CdCN2(01-12) (R-3m)/CaWO4(001) (I41/a) interface
functional: r2SCAN+rVV10
work of separation: 0.549 J/m²
shortest distance across: 2.38 Å
interface dipole: -0.141 eV

Bi(0001) (R-3m)/CaF2(111) (Fm-3m) interface
functional: r2SCAN+rVV10
remark: this method failed a lab check: work of separation
work of separation: 0.219 J/m²